We ran rev-vdW-DF2 on an interstitial chlorine impurity just beneath the (110) face of tantalum (Cl in its lowest-energy position at depths up to 2.15 Å, 1.6 atoms nm⁻²) (remark: a host atom moved far off its site) and found that its maximum host-atom displacement is 1.27 angstrom and its host deformation energy is 2.94 eV. When an interstitial oxygen impurity just beneath the (10-11) face of ruthenium (O adlayer at 4.5 at./nm² (3 at./cell), most weakly held atom buried at its energetically preferred site 2.15–4.3 Å down, rest of the layer still on the surface) is calculated with rev-vdW-DF2, the maximum displacement d_max of any host atom in response to all O in the supercell is 0.37 angstrom and the substrate distortion energy E_dist per cell from all oxygen atoms combined is 2.14 eV. We ran rev-vdW-DF2 on subsurface interstitial P under the TiN(100) surface (1.4 P atoms/nm², most stable site 2.15 to 4.3 Å deep) (remark: metastable, as a structure with a displaced host atom lies over 1 eV lower) and found that its maximum host-atom displacement is 0.92 angstrom and its host deformation energy is 5.96 eV. We ran rev-vdW-DF2 on O occupying an interstitial site under the N-terminated (10-11) surface of epsilon-TaN (adsorbate density 4.8 O nm⁻² (4/cell), lowest-energy subsurface position of the weakest-bound atom for depths down to 2.15 Å, remaining adsorbates on the surface) (remark: metastable, as a structure with another adatom moved lies lower) and found that its maximum displacement d_max of any host atom in response to all O in the supercell is 0.14 angstrom and its substrate distortion energy E_dist per cell from all oxygen atoms combined is 0.84 eV. We ran rev-vdW-DF2 on an adsorbed N atom on NiSi2(111) with Si termination (nitrogen overlayer of 5.9 atoms/nm² (3 per cell), most loosely bound atom at its most stable binding site, others left adsorbed) (remark: the layer reconstructs the surface, and other reconstructions may be lower) and found that its maximum displacement d_max of any host atom in response to all N in the supercell is 1.24 angstrom and its substrate distortion energy E_dist per cell from all nitrogen atoms combined is 2.49 eV. When atomic S on the Mo(111) surface (1.9 S atoms/nm², most stable site) is calculated with rev-vdW-DF2, the maximum host-atom displacement is 0.13 angstrom and the host deformation energy is 0.14 eV. When atomic C on the Ni-terminated δ-Ni2Si(100) surface (lattice parameters ordered b < a < c, 1.9 atoms nm⁻² C, most stable position) is calculated with rev-vdW-DF2, the maximum host-atom displacement is 0.47 angstrom and the host deformation energy is 0.35 eV. When interstitial B in the subsurface of Si-terminated ZrSi2(021) (c < a < b setting, B coverage 1.6 nm⁻², lowest-energy site at depth 2.58–5.16 Å) is calculated with rev-vdW-DF2 (remark: metastable, as a structure with a displaced host atom lies lower), the maximum host-atom displacement is 0.20 angstrom and the host deformation energy is 0.32 eV.